{"formula": "Cd2SF2", "sg": "P-3m1, No. 164", "xc": "HSE06 hybrid DFT", "calculated minimum direct band gap [eV]": 2.24}
{"formula": "AgCu3O4", "sg": "P2/m", "xc": "HSE06 hybrid DFT", "calculated minimum direct band gap [eV]": 1.62, "mass density [g/cm³]": 6.42, "energy above the lowest-energy combination of other phases [meV per atom]": 48}
{"formula": "Ni2ThO4", "sg": "P4/nmm, No. 129", "xc": "r2SCAN+U", "calculated minimum direct band gap [eV]": 2.27}
{"formula": "cubic Sc2O3", "sg": "Ia-3, No. 206", "xc": "HSE06 hybrid DFT", "calculated minimum direct band gap [eV]": 5.69, "experiment": "band gap 6.3 eV (bixbyite)"}